{"formula": "tetragonal La₂Pt₂Mg", "sg": "P4/mbm", "xc": "r2SCAN-L", "reflectance at 589 nm [%]": 44.49, "refractive index at 589 nm": 2.373, "extinction coefficient at 589 nm": 2.392, "refractive index at 193 nm": 1.075, "extinction coefficient at 193 nm": 2.008}
{"formula": "orthorhombic Sc₄SnGeO₄", "sg": "Cmmm", "xc": "MGGAC", "reflectance at 589 nm [%]": 12.01, "refractive index at 589 nm": 1.714, "extinction coefficient at 589 nm": 0.653, "refractive index at 193 nm": 1.297, "extinction coefficient at 193 nm": 1.116}
{"formula": "trigonal ordered Rb₀.₅Na₂.₅As", "sg": "P3m1", "xc": "PBEsol", "reflectance at 589 nm [%]": 38.88, "refractive index at 589 nm": 3.332, "extinction coefficient at 589 nm": 1.744, "refractive index at 193 nm": 0.659, "extinction coefficient at 193 nm": 1.237}
{"formula": "monoclinic Se₄TeO", "sg": "C2", "xc": "r2SCAN+rVV10", "reflectance at 589 nm [%]": 37.85, "extinction coefficient at 589 nm": 0.845, "refractive index at 193 nm": 1.565, "extinction coefficient at 193 nm": 1.108}
{"formula": "hexagonal gallium nitride", "case": "Na_Ga, substituted fraction x = 1/18", "xc": "r2SCAN", "reflectance at 589 nm [%]": 12.96, "refractive index at 589 nm": 2.097, "extinction coefficient at 589 nm": 0.214, "refractive index at 193 nm": 2.712}
{"formula": "VS", "sg": "Pnma", "xc": "r2SCAN", "reflectance at 589 nm [%]": 52.45, "refractive index at 589 nm": 3.212, "refractive index at 193 nm": 2.306, "extinction coefficient at 193 nm": 1.779}
{"formula": "CuNO3", "sg": "R-3c", "case": "Cd substituting for Cu, 1 in 8", "xc": "PBEsol", "reflectance at 589 nm [%]": 45.68, "refractive index at 589 nm": 1.214, "extinction coefficient at 589 nm": 2.010, "refractive index at 193 nm": 1.490, "extinction coefficient at 193 nm": 0.717}
{"formula": "ZrV3N4", "sg": "Pm-3m", "xc": "v2-sregTM", "reflectance at 589 nm [%]": 53.28, "refractive index at 589 nm": 1.102, "extinction coefficient at 589 nm": 2.240, "refractive index at 193 nm": 1.865, "extinction coefficient at 193 nm": 1.734}
{"formula": "SrRu2O6", "sg": "P-31m", "case": "Al substituting for O, 16.7% Al", "xc": "HLE17", "reflectance at 589 nm [%]": 27.35, "refractive index at 589 nm": 1.536, "extinction coefficient at 589 nm": 1.423, "refractive index at 193 nm": 1.610, "extinction coefficient at 193 nm": 1.024}
{"formula": "Ba2PbPdO4", "sg": "I4/mmm", "xc": "mBJ", "reflectance at 589 nm [%]": 35.95, "refractive index at 589 nm": 3.566, "extinction coefficient at 589 nm": 1.192, "refractive index at 193 nm": 1.866, "extinction coefficient at 193 nm": 0.719}
{"formula": "tetragonal In₅CN₄", "sg": "I4/m", "xc": "PBEsol", "reflectance at 589 nm [%]": 22.86, "refractive index at 589 nm": 2.702, "extinction coefficient at 589 nm": 0.554, "refractive index at 193 nm": 1.396, "extinction coefficient at 193 nm": 2.053}
{"formula": "rhombohedral NiCdF₆", "sg": "R3̄", "case": "Ag_Cd, substituted fraction x = 1/4", "xc": "PBEsol", "remark": "doubtful: two programs disagree under PBEsol", "reflectance at 589 nm [%]": 16.70, "refractive index at 589 nm": 1.956}
{"formula": "tetragonal Ca₂CoMoO₆", "sg": "I4/m", "xc": "r2SCAN", "reflectance at 589 nm [%]": 16.48, "refractive index at 589 nm": 2.177, "extinction coefficient at 589 nm": 0.577, "refractive index at 193 nm": 1.675, "extinction coefficient at 193 nm": 0.957}
{"formula": "cubic Ca₆PtO₈", "sg": "Fm3̄m", "case": "Va_O[0] (6-fold site), 30-atom supercell", "xc": "PBEsol", "remark": "doubtful: the moment doesn't fit the electron count, so bands are partly filled on this k-mesh", "reflectance at 589 nm [%]": 16.36, "refractive index at 589 nm": 2.306, "extinction coefficient at 589 nm": 0.315, "refractive index at 193 nm": 1.543, "extinction coefficient at 193 nm": 0.710}
{"formula": "trigonal silver aluminum sulfide", "sg": "P3m1", "case": "Ca_Ag, Ca doping level: 25%", "xc": "MN15-L", "reflectance at 589 nm [%]": 13.66, "refractive index at 589 nm": 2.165, "extinction coefficient at 589 nm": 0.114, "refractive index at 193 nm": 2.740, "extinction coefficient at 193 nm": 1.268}
{"formula": "tetragonal Ca₂CdSbBr₃", "sg": "P4/mmm", "xc": "PBEsol", "reflectance at 589 nm [%]": 24.75, "refractive index at 589 nm": 2.824, "extinction coefficient at 589 nm": 0.624, "refractive index at 193 nm": 1.568, "extinction coefficient at 193 nm": 1.390}
{"formula": "InAg3Ga4S8", "sg": "P4/m", "xc": "r2SCAN", "reflectance at 589 nm [%]": 25.50, "refractive index at 589 nm": 3.020, "extinction coefficient at 589 nm": 0.231, "refractive index at 193 nm": 2.092, "extinction coefficient at 193 nm": 1.721}
{"formula": "cubic Zr₄Cu₃AuIn₄", "sg": "P4̄3m", "xc": "r2SCAN", "reflectance at 589 nm [%]": 49.70, "refractive index at 589 nm": 4.072, "extinction coefficient at 589 nm": 2.580, "refractive index at 193 nm": 1.412, "extinction coefficient at 193 nm": 2.376}
{"formula": "HfTi2Ru2NiGa2Al", "sg": "Amm2", "xc": "r2SCAN", "reflectance at 589 nm [%]": 55.96, "refractive index at 589 nm": 3.897, "extinction coefficient at 589 nm": 3.379, "refractive index at 193 nm": 1.343, "extinction coefficient at 193 nm": 2.168}
{"formula": "tetragonal SrAu₃Ga", "sg": "P4/nmm", "xc": "SCAN", "reflectance at 589 nm [%]": 58.64, "refractive index at 589 nm": 2.261, "extinction coefficient at 589 nm": 3.351, "refractive index at 193 nm": 1.273, "extinction coefficient at 193 nm": 1.430}
{"formula": "tetragonal V₂MoWO₁₀", "sg": "P4̄", "xc": "PBEsol", "reflectance at 589 nm [%]": 15.66, "refractive index at 589 nm": 2.217, "extinction coefficient at 589 nm": 0.406, "refractive index at 193 nm": 1.625, "extinction coefficient at 193 nm": 1.134}
{"formula": "orthorhombic NbV₄Ru", "sg": "Amm2", "xc": "r2SCAN", "reflectance at 589 nm [%]": 62.84, "refractive index at 589 nm": 3.441, "extinction coefficient at 589 nm": 4.161, "refractive index at 193 nm": 0.923, "extinction coefficient at 193 nm": 2.652}
{"formula": "Ba2Sr2IrS6", "sg": "R32", "xc": "r2SCAN", "reflectance at 589 nm [%]": 20.72, "refractive index at 589 nm": 2.666, "extinction coefficient at 589 nm": 0.113, "refractive index at 193 nm": 2.138, "extinction coefficient at 193 nm": 1.439}
{"formula": "B2 NiMn", "sg": "Pm-3m", "xc": "r2SCAN", "reflectance at 589 nm [%]": 48.92, "refractive index at 589 nm": 2.325, "extinction coefficient at 589 nm": 2.674, "refractive index at 193 nm": 0.904, "extinction coefficient at 193 nm": 1.718}
{"formula": "hexagonal ZrPtAl", "sg": "P6̄2m", "xc": "r2SCAN", "remark": "doubtful: the cells may differ in a second way, such as a distortion that only some of them made, so their differences needn't come from the stated change", "reflectance at 589 nm [%]": 53.84, "refractive index at 589 nm": 3.414, "extinction coefficient at 589 nm": 3.179, "refractive index at 193 nm": 1.842, "extinction coefficient at 193 nm": 2.248}
{"formula": "MgAs2P2", "sg": "P21/c", "xc": "PBEsol", "reflectance at 589 nm [%]": 39.45, "refractive index at 589 nm": 4.178, "extinction coefficient at 589 nm": 0.890, "refractive index at 193 nm": 1.440, "extinction coefficient at 193 nm": 2.663}
{"formula": "cubic GdCu₄In", "sg": "F4̄3m", "case": "Hf_Gd, substituted fraction x = 1/4", "xc": "PBEsol", "reflectance at 589 nm [%]": 68.25, "refractive index at 589 nm": 3.351, "extinction coefficient at 589 nm": 4.825, "refractive index at 193 nm": 0.898, "extinction coefficient at 193 nm": 2.097}
{"formula": "Ag2CdSnTe3Se", "sg": "Cm", "xc": "LDA", "reflectance at 589 nm [%]": 29.27, "refractive index at 589 nm": 3.127, "extinction coefficient at 589 nm": 0.807, "refractive index at 193 nm": 1.354, "extinction coefficient at 193 nm": 2.115}
{"formula": "stannite copper cadmium germanium selenide", "sg": "I4̄2m", "xc": "LDA", "reflectance at 589 nm [%]": 27.12, "refractive index at 589 nm": 2.927, "extinction coefficient at 589 nm": 0.802, "refractive index at 193 nm": 2.031, "extinction coefficient at 193 nm": 2.074}
{"formula": "orthorhombic hafnium trialuminide", "sg": "Fmmm", "xc": "r2SCAN", "reflectance at 589 nm [%]": 51.11, "refractive index at 589 nm": 4.796, "refractive index at 193 nm": 1.175, "extinction coefficient at 193 nm": 2.742}
{"formula": "W4Ta3Mo9", "sg": "Pm-3m", "xc": "PBEsol", "reflectance at 589 nm [%]": 53.22, "extinction coefficient at 589 nm": 3.118, "refractive index at 193 nm": 0.894, "extinction coefficient at 193 nm": 2.948}
{"formula": "monoclinic In₅BAs₆", "sg": "Pm", "xc": "r2SCAN", "reflectance at 589 nm [%]": 37.19, "refractive index at 589 nm": 3.791, "extinction coefficient at 589 nm": 1.090, "refractive index at 193 nm": 1.257, "extinction coefficient at 193 nm": 2.486}